Computed values

Q: What does PBEsol give for LaOS (Cmce) (-0.75% axial strain in the [100] direction) (remark: doubtful)?
A: The directionally averaged hole effective mass (harmonic mean) is 0.912 m0.

Q: What does PBEsol give for Cd₃Mg₄S₄Se₃ (R3m) (remark: doubtful: the differences between the cells may be largely numerical noise or rounding)?
A: The directionally averaged hole effective mass (harmonic mean) is 0.440 m0.